DFT results

Calculations on Nb3HfSr4O12 [P-1] with SevenNet-0 (machine-learned potential) yield a ΔHf of -2.93 eV/atom. Calculations on a neutral Ge vacancy in SiGe [R-3m] (64-atom cell, Si-rich) with GGA-PBEsol (remark: doubtful) yield a formation energy E_f of 3.09 eV.